Calculated properties

Formula, Symmetry, Case, Functional, Remark, Result
ordered HfSe1.5S1.5, Pm, -, HSE06+D3, -, theoretical least direct gap 1.19 eV; density 6.73 g/cm³; energy above competing phases 55 meV/atom
BiZn(OH)Te2·3H2O, Cm, -, HSE06, -, theoretical least direct gap 1.95 eV
Ca3Mg6Si5, P63/m, (11-20) surface, r2SCAN, may be polar, surface energy 1.0 J/m2
La2Ni2Te, R-3m, -, r2SCAN, -, density 6.92 g/cm³; energy above competing phases 20 meV/atom; states at Fermi level 0.81 per eV per atom